Calculated properties

[r2SCAN+rVV10] SnRb3S3 [C2/m]: mean electron mass = 0.98 m_e
[r2SCAN+rVV10] In3Y2NdSe6 [C2/m]: mean electron mass = 0.71 m_e
[DFT (r2SCAN)] InZn2Hf2 [P4/mbm]: plasma frequency = 2.95 eV, rms Fermi velocity = 4.37 ×10⁵ m/s, resistivity times mean free path = 25.9 ×10⁻¹⁶ Ω m², lowest plasma frequency = 2.52 eV, highest plasma frequency = 3.66 eV, resistivity times mean free path along best axis = 17.1 ×10⁻¹⁶ Ω m²
[DFT (r2SCAN)] Zr8Co2C [C2/m]: width of hyperbolic range = 0.00 eV, mean interband ε2 from 800 to 2500 nm = 45
[r2SCAN+U] TlCaCeBr6 [P-31c]: energy of formation = -1.98 eV/atom
[DFT (r2SCAN)] Rh3YAs [I4mm]: permittivity at 633 nm (ε1) = -1.4, permittivity at 633 nm (ε2) = 22
[r2SCAN+rVV10] ordered SnSb0.5As0.5 [R3m]: mean Bader basin volume (Sn) = 23.9 Å³, mean Bader basin volume (Sb) = 31.0 Å³, mean Bader basin volume (As) = 25.7 Å³
[hybrid DFT (HSE06)] nickelbischofite (NiCl2·6H2O): sizes of the largest moments within atomic spheres (Ni) = 1.72 μB
[DFT (r2SCAN)] Au9Pd2Mn [P4/mmm]: volume = 16.9 Å³/atom
[r2SCAN+rVV10] S2BrCl [P1]: energy of formation = -0.13 eV/atom
[r2SCAN+rVV10] MgHg2S3 [Cmc21]: bulk modulus = 61 GPa
[DFT (r2SCAN)] Pd4Se [Fdd2]: colour CIELAB (L*) = 80, colour CIELAB (a*) = 1, colour CIELAB (b*) = 4, colour CIELAB (C*) = 4
[r2SCAN+rVV10] Np2AgTl3S6 [C2/m]: energy above hull = 25 meV/atom, cohesive energy = 4.34 eV/atom, density = 7.54 g/cm³, formation energy with spin-orbit coupling = -1.082 eV/atom
[r2SCAN+U shifted to the HSE06 gap] Tutton salt Tl2Mn(SeO4)2·6H2O: refractive index at long wavelengths = 1.67, electronic permittivity = 2.80, refractive index at 589 nm = 1.70, birefringence at long wavelengths = 0.009, birefringence at 589 nm = 0.009, Abbe number = 40; vs observed: refractive index 1.6531 (single crystal, at 589 nm, greatest principal value), size of the birefringence 0.0255 (monoclinic Tutton's salt, single crystal, at 589 nm)
[DFT (r2SCAN)] Pd6MgY [P4/mmm]: elastic constant (C11) = 168 GPa, elastic constant (C12) = 119 GPa, elastic constant (C13) = 126 GPa, elastic constant (C33) = 164 GPa, elastic constant (C44) = 71.7 GPa, elastic constant (C66) = 65.0 GPa
[DFT (r2SCAN)] ZrHf3N [Pm-3m]: reflectance (450 nm) = 47 %, reflectance (550 nm) = 49 %, reflectance (633 nm) = 55 %, reflectance (650 nm) = 55 %
[hybrid DFT (HSE06)] SrPt2Sb2 [P21/m]: calculated band gap with spin-orbit coupling = 0.00 eV; vs observed: SrPt2Sb2 (phase not stated): band gap 0 eV (a metal, no gap)
[DFT (r2SCAN)] Sc4AsTe3 [I4/mmm] (remark: metallic, and in good metals electrons carry most of the heat): bulk over shear modulus = 1.79, longitudinal sound speed = 4.71 km/s, transverse sound speed = 2.66 km/s, mean sound speed = 2.96 km/s, Debye temperature = 304 K, minimum lattice thermal conductivity = 0.66 W/(m K)
[r2SCAN+rVV10] Sb [Im-3m]: unscreened plasma energy of free electrons = 11.67 eV, lowest plasmon = 16.00 eV, plasmonic quality −ε1/ε2 at 633 nm = 1.4, sunlight absorbed by an opaque piece = 13 %, daylight through a 10 nm film = 9 %, mean interband ε2 from 800 to 2500 nm = 22
[DFT (r2SCAN)] PbTaSe2 [P-6m2]: unscreened plasma energy of free electrons = 4.04 eV, least unscreened plasma energy over polarisations = 2.35 eV, lowest plasmon = 17.94 eV, sunlight absorbed by an opaque piece = 54 %, daylight through a 10 nm film = 41 %, width of hyperbolic range = 0.00 eV
[DFT (r2SCAN)] V4Cr3Fe2 [P-3m1]: energy of formation = -0.02 eV/atom
[DFT (r2SCAN)] SnIn5La2 [Pbam]: unscreened plasma energy of free electrons = 4.91 eV, least unscreened plasma energy over polarisations = 4.77 eV, lowest plasmon = 12.08 eV, plasmonic quality −ε1/ε2 at 633 nm = 0.81, sunlight absorbed by an opaque piece = 27 %, daylight through a 10 nm film = 22 %
[DFT (r2SCAN)] CuBaNa2F8 [P-1]: mean electron mass = 11.00 m_e
[r2SCAN+rVV10 shifted to the HSE06 gap] CdRa2O2Cl2 [C2/m]: refractive index at 589 nm (at 16° from c) = 1.87, refractive index at 589 nm (along b) = 1.88, refractive index at 589 nm (at 15° from a) = 1.89
[r2SCAN+rVV10] InPSe2S2 [C2]: gap slope with pressure = -89.5 meV/GPa, calculated gap slope with log volume = 2.16 eV, calculated least direct gap slope with log volume = 0.18 eV, hydrostatic bulk modulus = 24.1 GPa
[DFT (r2SCAN)] FeMnTi2 [P4/mmm]: absorption of a small sphere in water (400 to 700 nm) = 12 μm²/μm³, absorption of a small sphere in water (700 to 1350 nm) = 6.7 μm²/μm³
[DFT (r2SCAN)] Ga2In2PdMg5 [P4/mbm]: states at the Fermi level = 0.33 per eV per atom
[r2SCAN+rVV10] NdSm3S6 [P21/m]: mean electron mass = 0.77 m_e
[DFT (r2SCAN)] RhLa2Sr [P63/mmc]: resistivity times mean free path along worst axis = 33.3 ×10⁻¹⁶ Ω m², spin polarisation of current = 0.0 %
[DFT (r2SCAN)] ZrSm2S5 [Pnma]: mean electron mass = 0.71 m_e
[DFT (r2SCAN)] Sn3InMg4 [Pmmm]: unscreened plasma energy of free electrons = 8.74 eV, least unscreened plasma energy over polarisations = 7.77 eV, lowest plasmon = 12.54 eV, plasmonic quality −ε1/ε2 at 633 nm = 0.57, sunlight absorbed by an opaque piece = 19 %, daylight through a 10 nm film = 17 %
[r2SCAN+rVV10] C12H17AlK4O18 [P-1]: mean Bader basin volume (K) = 19.3 Å³, mean Bader basin volume (Al) = 3.1 Å³, mean Bader basin volume (H) = 4.0 Å³, mean Bader basin volume (C) = 6.0 Å³, mean Bader basin volume (O) = 16.5 Å³